{"compound": "BiNiO3", "space_group": "R3c", "method": "r²SCAN", "mass density [g/cm3]": 9.19, "energy above the lowest-energy combination of other phases [meV per atom]": 32, "cohesive energy per atom [eV atom⁻¹]": 4.24}
{"compound": "4H-ZnS", "method": "GGA-PBE", "mass density [g/cm3]": 4.01, "energy above the lowest-energy combination of other phases [meV per atom]": -542, "cohesive energy per atom [eV atom⁻¹]": 2.90, "observed": "ZnS (phase not stated): density 4.09 g/cm³ (300 K), cohesive energy 602 kJ/mol (heats of formation)"}
{"compound": "cubic potassium ruthenium oxide KRuO3", "space_group": "Pm-3m, #221", "method": "r²SCAN", "mass density [g/cm3]": 5.35, "cohesive energy per atom [eV atom⁻¹]": 4.50}
{"compound": "cubic rhodium platinum boride Rh2Pt6B", "space_group": "Fm-3m, #225", "method": "GGA-PBE", "mass density [g/cm3]": 17.45, "energy above the lowest-energy combination of other phases [meV per atom]": 86, "cohesive energy per atom [eV atom⁻¹]": 5.67, "total DOS at the Fermi energy [per eV per atom]": 1.61}
{"compound": "rhombohedral thallium cobalt manganese oxide TlCoMn3O8", "space_group": "R3m, #160", "method": "r2SCAN+rVV10", "mass density [g/cm3]": 5.07, "energy above the lowest-energy combination of other phases [meV per atom]": 58, "cohesive energy per atom [eV atom⁻¹]": 4.90}
{"compound": "triclinic HgB2S4", "space_group": "P-1, #2", "method": "r2SCAN+rVV10", "mass density [g/cm3]": 3.84, "energy above the lowest-energy combination of other phases [meV per atom]": 39, "cohesive energy per atom [eV atom⁻¹]": 4.04}
{"compound": "orthorhombic V6GaSn intermetallic", "space_group": "Pmna, #53", "method": "GGA-PBE", "mass density [g/cm3]": 7.07, "energy above the lowest-energy combination of other phases [meV per atom]": 9, "cohesive energy per atom [eV atom⁻¹]": 4.88, "total DOS at the Fermi energy [per eV per atom]": 1.62}
{"compound": "cubic cesium thallium bismuth chloride Cs2TlBiCl6", "space_group": "Fm-3m, #225", "method": "r2SCAN+rVV10", "mass density [g/cm3]": 4.09, "energy above the lowest-energy combination of other phases [meV per atom]": 34, "cohesive energy per atom [eV atom⁻¹]": 3.14}
{"compound": "RuTeSe", "space_group": "Pmn21", "method": "r2SCAN+rVV10", "mass density [g/cm3]": 8.28, "energy above the lowest-energy combination of other phases [meV per atom]": 27}
{"compound": "Ba4CoZnAs4", "space_group": "P-1", "method": "r²SCAN", "mass density [g/cm3]": 5.33, "energy above the lowest-energy combination of other phases [meV per atom]": 55, "cohesive energy per atom [eV atom⁻¹]": 3.63}
{"compound": "rhombohedral calcium lutetium oxide Ca2Lu2O5", "space_group": "R-3m, #166", "method": "r²SCAN", "mass density [g/cm3]": 7.08, "energy above the lowest-energy combination of other phases [meV per atom]": 55, "cohesive energy per atom [eV atom⁻¹]": 6.52}
{"compound": "TlCrCl3", "space_group": "Pnma", "method": "r2SCAN+U+rVV10", "mass density [g/cm3]": 4.96, "energy above the lowest-energy combination of other phases [meV per atom]": -13}
{"compound": "rock salt ErAs", "method": "r²SCAN", "mass density [g/cm3]": 8.49, "energy above the lowest-energy combination of other phases [meV per atom]": -475, "total DOS at the Fermi energy [per eV per atom]": 0.08}
{"compound": "monoclinic AuTeI", "space_group": "P2_1/c, #14", "method": "r2SCAN+D4", "mass density [g/cm3]": 7.46, "energy above the lowest-energy combination of other phases [meV per atom]": -38}
{"compound": "SmIrSi3", "space_group": "I4mm", "method": "r²SCAN", "mass density [g/cm3]": 8.14, "energy above the lowest-energy combination of other phases [meV per atom]": -25, "total DOS at the Fermi energy [per eV per atom]": 0.27}
{"compound": "spinel Co2NiS4", "method": "GGA-PBE", "mass density [g/cm3]": 4.97, "energy above the lowest-energy combination of other phases [meV per atom]": -22, "cohesive energy per atom [eV atom⁻¹]": 4.34, "total DOS at the Fermi energy [per eV per atom]": 0.46}
{"compound": "Sr2SeS", "space_group": "R-3m", "method": "r2SCAN+rVV10", "mass density [g/cm3]": 4.13, "energy above the lowest-energy combination of other phases [meV per atom]": 6, "cohesive energy per atom [eV atom⁻¹]": 4.85}
{"compound": "Mn3TeO6", "space_group": "R-3", "method": "r2SCAN+U+rVV10", "mass density [g/cm3]": 5.34, "observed": "density 5.31 g/cm³ (Mg3TeO6 type, X-ray density)"}
{"compound": "Sr2LuTaO6", "space_group": "P21/c", "method": "GGA-PBE", "mass density [g/cm3]": 7.39, "energy above the lowest-energy combination of other phases [meV per atom]": -39, "cohesive energy per atom [eV atom⁻¹]": 6.60}
{"compound": "cubic NiRhCuSn intermetallic", "space_group": "F-43m, #216", "method": "r²SCAN", "mass density [g/cm3]": 10.28, "cohesive energy per atom [eV atom⁻¹]": 4.51, "total DOS at the Fermi energy [per eV per atom]": 0.60}
{"compound": "orthorhombic scandium hydride ScH2", "space_group": "Pnma, #62", "method": "GGA-PBE", "mass density [g/cm3]": 2.96, "energy above the lowest-energy combination of other phases [meV per atom]": 184, "cohesive energy per atom [eV atom⁻¹]": 3.38, "total DOS at the Fermi energy [per eV per atom]": 0.55, "observed": "ScH2 (Fm-3m): density 2.851 g/cm³ (X-ray)"}
{"compound": "CaV2O5", "space_group": "Cmcm", "method": "r2SCAN+U+rVV10", "mass density [g/cm3]": 3.23, "energy above the lowest-energy combination of other phases [meV per atom]": 84}
{"compound": "hexagonal yttrium aluminum carbide YAl3C3", "space_group": "P6_3/mmc, #194", "method": "r²SCAN", "mass density [g/cm3]": 3.91, "cohesive energy per atom [eV atom⁻¹]": 5.82}
{"compound": "orthorhombic La5Al8 intermetallic", "space_group": "Immm, #71", "method": "r²SCAN", "mass density [g/cm3]": 4.29, "energy above the lowest-energy combination of other phases [meV per atom]": 40, "cohesive energy per atom [eV atom⁻¹]": 4.20, "total DOS at the Fermi energy [per eV per atom]": 0.52}